Computed values

- TaPt (Pmma), Al_{Pt} defect, substituted fraction x = 1/16: r2SCAN density of states within about 0.4 eV of the Fermi level 0.695 states/eV per atom
- PtSi (platinum silicide), (110)-oriented film, ~8 Å thick: HSE06 work function 4.87 eV